Simulation summary

| compound | symmetry | system | theory | Voronoi atomic spin population ρ [electrons] |
|---|---|---|---|---|
| 4H-SiC | P63mc | Ga on Si's site next to Mg on Si's site, 4H polytype, charge 0, spin 3/2, on the hexagonal site of Si and the quasi-cubic site of Si, about Cs symmetry, nucleus: Si with 4 C at 1.82 to 1.89 Å, 1.82 Å from the atom with the most spin, mean of 2 alike | DD-PBE0 on HSE06 geometries | 0.008 |
| baddeleyite-type HfO2 | - | La at the Hf position adjacent to Nb at the Hf position (La_Hf–Nb_Hf), charge -1, spin 1/2, about C1 symmetry, nucleus: Hf with 7 O at 2.05 to 2.23 Å, 3.38 Å from the atom with the most spin | PBEsol on HSE06 geometries | 0.009 |